[PET-OMAD-S+D3(BJ) (machine-learned potential)] CsPbCl3 [Pnma, orthorhombic]: formation energy per atom = -1.64 eV/atom
[GLLB-SC] Sc2AlN3 [P-3m1, trigonal]: hole eff. mass (directional harmonic avg.) = 0.526 mₑ